compound & symmetry & system & method & ground-state Bader charge of Ta [e] \\
\hline
ordered Hf0.5Zr0.5O2 & Pc & Ta_Hf–Vac_O center, polar orthorhombic phase, Hf and Zr in alternate (001) planes, charge +3, on the O site with 2 Hf at 2.13 to 2.25 Å and 2 Zr at 2.13 to 2.26 Å, atom: Ta with 6 O at 1.90 to 2.18 Å, part of the defect & r2SCAN & 2.92 \\